DFT results

1. Cs2CdSe2 (Ibam, orthorhombic): hybrid DFT (HSE06) volume 39 Å³/atom
2. GeSiCSn (R3m, rhombohedral): PET-OMat-S (machine-learned potential) volume 19 Å³/atom
3. V5Pd (Cmmm, orthorhombic), at 1.5 gigapascals: r2SCAN+SOC volume 13 Å³/atom
4. double perovskite Cs2NaInBr6: SevenNet-0 (machine-learned potential) volume 37 Å³/atom